Simulation summary

r²SCAN + spin-orbit coupling predicts that RbBS2 (#167) has a r2SCAN gap with SOC of 3.12 eV.

r²SCAN + spin-orbit coupling gives CsC2O2 (C2/m) a r2SCAN gap with SOC of 3.05 eV.